Computed values

| compound | symmetry | case | functional | remark | result |
|---|---|---|---|---|---|
| SiO2 (silica) | Pna21 | +1.6% uniaxial strain along [001], other dimensions held | BKS (force field) | doubtful: it relaxed to a cell whose proportions differ from the given one's by over 8% | strain-induced change in total energy 2.592 meV atom⁻¹; uniaxial tensile stress (negative in compression) 3.448 GPa |
| Cs4HfGeCl12 | R-3m | - | DFT-PBE | doubtful | reciprocal of the direction-averaged inverse hole effective mass 3.075 m_0 |
| Cs2AuBiI6 | P4/mmm | - | DFT-r2SCAN | - | theoretical density 5.276 g/cm^3; mean distance to the closest neighbouring atom 3.225 angstrom; lattice parameter a 6.014 angstrom; unit cell dimension c 12.47 angstrom; average of the 6 shortest interatomic distances from the Bi site 3.032 angstrom |
| CsYCr2O6 | P4/mmm | - | PET-OMat-S (machine-learned potential) | - | polycrystalline shear modulus in the Voigt-Reuss-Hill approximation 56.53 GPa; Young's modulus E in the Hill approximation 149.0 GPa; elastic stiffness c11 171.2 GPa; elastic stiffness c12 142.9 GPa; elastic stiffness c13 81.12 GPa; elastic stiffness c33 280.1 GPa |
| LiCaVO4 | Cmcm | - | DFT-r2SCAN | - | net magnetic moment μ 0.0 μ_B/atom |
| FePdB2 | I-4m2 | - | MACE-MPA-0 (machine-learned potential) | without LO-TO splitting | top zone-centre optical mode 580 1/cm |
| LuYGa2O6 | Imm2 | - | DFT-r2SCAN | - | electron effective mass m* 0.43 m_0 |
| EuSrTi2O6 | I-42m | - | MACE-MPA-0 (machine-learned potential) | - | min. optical phonon freq. at Γ (imag. as negative) -42.09 1/cm |
| NiAuSn8 | C222 | +2% biaxial strain in the (001) plane | SevenNet-l3i5 (machine-learned potential) | - | volume per atom 25 Å³ per atom |
| Na6AsPSe8 | P-4 | +0.75% biaxial strain in the (001) plane | DFT-PBEsol | - | lattice parameter a 7.309 angstrom; unit cell dimension c 7.245 angstrom; theoretical density 3.757 g/cm^3; mean distance to the closest neighbouring atom 2.545 angstrom; shortest P–neighbor distance in the first coordination shell 2.232 angstrom; longest center-to-vertex distance in the P coordination polyhedron 2.232 angstrom |
| ordered Ge0.5Si0.5SSe | C2 | -0.5% uniaxial strain along [001] | HSE06@PBE | - | calculated band gap Eg 2.5 eV |
| CaSrF4 | R-3m | - | optB88-vdW | - | min. optical phonon freq. at Γ (imag. as negative) 115.6 1/cm |
| ZrPtP2Cl2 | Pm | +1% uniaxial strain along [100] | PBE+D3(BJ) | doubtful: the gap is so narrow that the bands may be crossed or inverted | calculated Eg (direct) 0.198 eV |
| K2GeWF12 | Cmmm | on the lattice of K2SnWF12 | PBE0@PBE | - | calculated band gap Eg 5.1 eV |
| CoGe (cobalt monogermanide) | R-3m | - | DFT-PBEsol | - | density of states N(E) averaged over approximately EF ± 0.2 eV 0.842 states/eV per atom; mean magnitude of the group velocity on the Fermi surface 3.391 10⁵ m/s; spin polarization around the Fermi energy -14.73 %; highest spin moment of any atom 0.168 μB |
| ordered CdS0.5Se0.25Te0.25 | P4mm | - | SevenNet-l3i5 (machine-learned potential) | doubtful: it includes the strain energy of another functional's geometry | formation energy -0.4 eV/atom |